Calculated properties

CuAl₃P₂Te₂ (P4̄m2); DFT-PBEsol; electron effective mass: 0.39 mₑ
SrCuTeF (P4/nmm); HSEsol; electron effective mass: 0.32 mₑ